DFT results

According to r2SCAN with semicore states, an O atom (bonded to 2 In, 1 Ga and 1 Zn at 1.98 to 2.23 Å) in am-InGaZnO$_{4}$ (quenched sample no. 6, free of defects) (remark: such values missed their lab check; a learned potential made the glass) has a NQCC C_Q for ¹⁷O of -3.03 MHz.